Computed values

HSE12 run on Au₃Sn₂Pb [R32] finished: near-Fermi-level density of states (DOS, window half-width ≈ 0.4 eV) = 0.300 states/eV per atom
PET-OMat-S+D3(BJ) (machine-learned potential) run on Cs2AgAuTe2 [P-6m2] (remark: without LO-TO splitting) finished: maximum zone-center phonon frequency (no LO-TO splitting) = 141 1/cm
PBEsol+SOC run on TaGe [I41md] (remark: doubtful: it includes the strain energy of another functional's geometry) finished: E_form = -0.07 eV per atom
PBEsol run on SrCoO₆Br [P312], -0.5% uniaxial strain along [0001] finished: min. optical phonon freq. at Γ (imag. as negative) = 126.3 1/cm